HSE12s predicts that MgInVCl6 [P312] has a maximum local spin moment of 2.430 Bohr magnetons.